According to PBE with spin-orbit coupling, by independent particles and with the shift to HSE06's gap, KSiBO$_{4}$ (P31c, trigonal) (gap: HSE06, wavelength: 193, thickness: 500) has an electronic permittivity by independent particles with spin-orbit coupling of 2.58.